LaScPd2InGa in P2/m / SevenNet-0 (machine-learned potential) / ΔHf -0.79 eV/atom
BaCa2NP in P4/mmm / OFR2 / ΔHf -0.95 eV/atom
tetragonal CoRuNi2Si4 in P4mm / DFT (PBEsol) / ΔHf -0.56 eV/atom
rhombohedral Au2CuSn4 in R-3m / PET-OMAD-S (machine-learned potential) / ΔHf -0.14 eV/atom
tetragonal LaPd2Al2 in P4/nmm / DFT (PBEsol) / ΔHf -0.85 eV/atom
tetragonal K2ScAlF4Cl4 in I4/mmm / DFT (PBEsol) / ΔHf -2.78 eV/atom
cubic SnH4 in I-43m / rev-vdW-DF2 / ΔHf 0.27 eV/atom
trigonal V2Ni12Si7 in P-3 / MACE-MPA-0 (machine-learned potential) / ΔHf -0.48 eV/atom
W2Re2Se5Te3 in P3m1 / r2SCAN+D3(BJ) (remark: doubtful: it includes the strain energy of another functional's geometry) / ΔHf -0.22 eV/atom
monoclinic OsAsP in P2/m / hybrid DFT (HSE06) / ΔHf -0.51 eV/atom
rhombohedral Ba4Pd4Li3CdZn4 in R3m / hybrid DFT (HSE06) / ΔHf -0.46 eV/atom
orthorhombic Nb3SnC in Cmcm / DFT (r2SCAN) / ΔHf -0.45 eV/atom
cubic Mg2ScNbO6 in Fm-3m / SCAN+rVV10 / ΔHf -2.71 eV/atom
Ru3Ni in P4/mmm / RPA@PBEsol (remark: doubtful: it includes the strain energy of another functional's geometry) / ΔHf 0.17 eV/atom
trigonal InAlSb2 in P3m1 / WC (remark: doubtful: it includes the strain energy of another functional's geometry) / ΔHf -0.09 eV/atom
tetragonal Cs2SnH5F in I4mm / DFT (PBEsol) / ΔHf -0.55 eV/atom
tetragonal Cu2AlBO4 in I-4 / DFT (r2SCAN) / ΔHf -1.91 eV/atom
monoclinic PbS2O8 in C2/m / DFT (r2SCAN) (remark: doubtful: it includes the strain energy of another functional's geometry) / ΔHf -1.17 eV/atom
trigonal TaMo3Se7Te in P3m1 / optB88-vdW (remark: doubtful: it includes the strain energy of another functional's geometry) / ΔHf -0.59 eV/atom
tetragonal LiZr2Mo in P4/mmm / TM (remark: doubtful: it relaxed to a cell whose proportions differ from the given one's by over 8%) / ΔHf 0.12 eV/atom
monoclinic Sc3CrN4 in P2/c / DFT (r2SCAN) / ΔHf -1.86 eV/atom
tetragonal LuTaO4 in I4_1/amd / DFT (r2SCAN) / ΔHf -3.40 eV/atom
orthorhombic Ta2NbWSe8 in Pmm2 / r2SCAN+rVV10 / ΔHf -0.85 eV/atom
hexagonal Lu3O in P6_3/mcm / hybrid DFT (HSE06) / ΔHf -1.42 eV/atom